Computed values

We ran DFT-HSE06 on CuGa2PSeS in C2221 and found that its ρ is 4.665 g/cm3, its average nearest-neighbour interatomic distance is 2.343 Å, its cell parameter a is 5.444 Å, its b-axis lattice constant is 16.59 Å, its cell parameter along the c axis is 5.437 Å and its mean nearest-neighbour (NN) distance of selenium for a coordination number of 4 is 2.439 Å.